Computed values

Task: estimate the DFT-r2SCAN result for interstitial Cl in Ti5Si4 in P41212.
Answer: binding energy of one added Cl atom -1.98 eV, volume that one added Cl atom takes up 19.7 Å³ and change of the cell's net moment with one Cl atom added 0.00 μB

Task: estimate the DFT-r2SCAN result for interstitial Cl in Zr4SiN2 in Cmcm (remark: with the framework broken).
Answer: binding energy of one added Cl atom -2.47 eV